Calculated properties

Crystal  Space group  Functional  Result
Sc3Ge  I-4, #82  DFT-r2SCAN  density 3.92 g/cm3; decomposition energy ΔEd (compound minus competing phases) 58 meV per atom; energy of cohesion 4.55 eV/atom; total DOS at the Fermi energy 0.75 per eV per atom
Ni2GeTe5  P-3m1, #164  r2SCAN+rVV10  theoretical band gap Eg 0.0 eV
Bi2CuInO6  P-1  HSE06+D3  theoretical smallest direct gap 2.98 eV; density 9.04 g/cm3
CoBaN  Pnma, #62  DFT-r2SCAN  net magnetic moment μ 0.0 μ_B/atom